Calculated properties

ZnNiP2O7 (P-1, triclinic); r2SCAN+U; electrons per atom (filled shells, O 2p): 5.1; band centre from the valence band top (filled shells, O 2p): -3.35 eV